HSE06 gives a (010) thin film of magnesium palladium phosphide MgPd₃P (ca. 8 Å thick, in the ordered crystal's own setting) a calculated band gap of 0.00 eV.